Computed values

orthorhombic ZrScAs₄ (Pmn2₁) / DFT (r2SCAN) / mass density: 6.32 g/cm³ / energy above the lowest-energy combination of other phases: 70 meV/atom / cohesive energy of the solid: 4.47 eV/atom / density of states at the Fermi level: 0.27 per eV per atom